Calculated properties

According to HSE06 + spin-orbit coupling, the interface of GaAs1−xPx (x = 0.625) with AlP (substrate: GaP(001)) has a conduction band offset of AlP with respect to GaAs0.375P0.625 of -0.602 eV, a valence band offset of GaAs0.375P0.625 with respect to AlP of 0.916 eV, a theoretical band gap Eg of GaAs0.375P0.625 of 1.890 eV and a theoretical band gap Eg of AlP of 2.204 eV.

At the r2SCAN+rVV10 level, Sr(001) bonded to baddeleyite-structured ZrO2(001) shows an equilibrium interfacial distance d0 of 1.58 Å.

According to r2SCAN+rVV10, AlP(110) (F-43m) deposited on Sn2S3(101) (Pnma) has a separation work of 0.27 J m⁻², a shortest nearest-neighbor distance across the interface of 2.83 Å and an interface dipole potential step ΔV of 0.66 eV.

At the r2SCAN+rVV10 with HSE06 band edges level, I4/mmm RbAgO(110) on P-3m1 Sm2O2Se(01-11) (remark: 4f levels left out) shows a valence band offset of RbAgO with respect to Sm2O2Se of -1.03 eV and a conduction band offset of RbAgO with respect to Sm2O2Se of -1.12 eV.

At the r2SCAN with HSE06's opening level, amorphous SiO2/largely crystalline HfO2 with an oxide layer of 75% Na and 25% Tb (remark: a learned potential made the glass; 4f levels left out) shows a theoretical slab Eg of 4.673 eV.

At the r2SCAN+rVV10 with HSE06 band edges level, Mg(0001) bonded to layered boron nitride-structured BN(0001) shows an electron barrier height of 2.80 eV.

According to r2SCAN with HSE06 band edges, a film of ScNi2Ga on AlGaN2(0001) (remark: this method failed its lab check) has an electron barrier height of 1.57 eV and a hole barrier height of 2.61 eV.

At the r2SCAN level, indium impurity on the Si site at the Si(001)/SiO2 interface, structural model including a dimer (1.69×10¹⁴ atoms/cm²) (remark: a nearly equal site gives another shift; an idealized interface; this method failed its lab check) shows a solute segregation energy ΔE_seg referenced to a bulk-like site in Si of -0.15 eV.